DFT results

## trigonal LaAgCdP₂ in P3m1, #156, gap: HSE06, wavelength: 589, thickness: 500
r²SCAN with independent particles and HSE06's gap results
electronic permittivity by independent particles: 12.66

## trigonal Rb₂GeF₆ in P3̄m1, #164, gap: own, wavelength: 589, thickness: 500
r²SCAN with independent particles and r²SCAN's gap results
electronic permittivity by independent particles: 2.17